Simulation summary

- Sc4Pd2Al (space group R-3m), (0001) facet, 7.3 Å thin film: rev-vdW-DF2 (remark: doubtful: it includes the strain energy of another functional's geometry) surface energy 1.08 J/m²
- YPt5Al2 (space group I4/mmm), (1 0 0) facet, 8.1 Å thin film: r2SCAN+SOC (remark: doubtful: it includes the strain energy of another functional's geometry) surface energy 1.83 J/m²